Task: estimate the r2SCAN result for a Ga atom (bonded to 4 O; 3.50 Å from the defect) at an O vacancy (charge 0; the missing O was bonded to 3 In and 1 Ga; nearest metals In at 1.5 Å, In at 2.1 Å, Ga at 2.5 Å, In at 2.8 Å and Ga at 3.5 Å) in amorphous InGaZnO4 (remark: not checked against measurements; a learned potential made the glass; with the core hole its sign may differ).
Answer: initial-state Ga 1s binding-energy shift (relative to its element's mean in the defect-free film) 0.42 eV and initial-state Ga 1s binding-energy shift (relative to the same atom without the defect) 0.09 eV

Q: What does r2SCAN give for a Ga atom (bonded to 4 O; to 5 O without the defect; 3.77 Å from the defect) at interstitial H (charge +1; as a hydroxyl; nearest metals In at 2.4 Å, In at 2.6 Å, Ga at 2.7 Å, In at 3.1 Å and In at 3.3 Å) in amorphous In-Ga-Zn oxide (In:Ga:Zn = 2:2:1) (remark: not checked against measurements; a learned potential made the glass; includes a lasting rearrangement of the glass; without the cell's charged background, about 0.2 eV higher per unit of positive charge; with the core hole its sign may differ)?
A: The initial-state Ga 1s binding-energy shift (relative to its element's mean in the defect-free film) is 0.06 eV and the initial-state Ga 1s binding-energy shift (relative to the same atom without the defect) is -0.08 eV.